Al1 As2 In3 Sb2 (space group P3m1), ε_[0001] = +2%, uniaxial; DFT (r2SCAN); volume: 30.6 Å³ per atom
Cu1 I4 In1 (space group I-4); PET-OMat-S+D3(BJ) (machine-learned potential); volume: 36.5 Å³ per atom
Li1 Na1 S4 Ta2 (space group P-3m1), (0001) plane strained biaxially by -1%; hybrid DFT (HSE06); volume: 16.3 Å³ per atom
MnGe (space group P213); CHGNet 0.3.0 (machine-learned potential); volume: 13.4 Å³ per atom